First-principles data

gas-phase reaction Co(iPr-amd)2 → Co(iPr-amd)(CH3) + CH3CH(CH3)NCNCH(CH3)CH3, iPr-amd: N,N'-diisopropylacetamidinate by rev-vdW-DF2//PBE0-D3(BJ) (remark: the same calculation in ωB97M-V missed its lab check on main-group barriers; the saddle lies below the separated products; a bond opens before this saddle, over an unknown barrier) => enthalpy of activation at 298 K for a single step 202.9 kJ/mol
gas-phase oxygen transfer Rh(acac)(CO) + N2O → RhO(acac)(CO) + N2, acac: acetylacetonate by PBE0-D3(BJ)//ωB97X-D3(BJ) (remark: the same calculation in ωB97M-V missed its lab check on activation energies; part of the path wasn't followed, so the barrier may be higher) => ΔH‡(298 K) relative to separated reactants on the triplet surface 97.9 kJ/mol
vapor-phase conversion of TaBr₅ and SiH₂Cl₂ into TaBr₄Cl and SiH₂BrCl by exchange of ligands by PBE0-D3(BJ)//ωB97X-D3(BJ) (remark: not checked against measurements) => activation enthalpy at 298 K relative to the separated reactants on the singlet surface 57.3 kJ/mol
gas-phase reaction SbH2(OH) → SbH + H2O by ωB97M-V//PBE0-D3(BJ) (remark: not checked against measurements; the products need a change of spin) => ΔH‡ (298 K), one step 205.2 kJ/mol, ΔG‡ (298 K, 1 bar), one step 204 kJ/mol, ΔG‡ (500 K, 1 bar), one step 203 kJ/mol, ΔG‡ (700 K, 1 bar), one step 203 kJ/mol